Calculated properties

RPBE on rescaled rev-vdW-DF2 geometries run on In in place of one Mo atom 3.0 Å below the Mo(100) surface (remark: the same calculation in rev-vdW-DF2 missed its lab check on pure metals) finished: formation energy of substitutional In at the Mo site relative to InH3(g) − 3/2 H2(g) and Mo(s) = -0.65 eV, E_seg (vs. equivalent site 4.6 Å deep, negative when this site is preferred) = -0.42 eV